Calculated properties

TiHfO4 (Pm, no. 6) by PBEsol => ⟨d_NN⟩ (Ti site, 7-fold coordination) 2.056 angstrom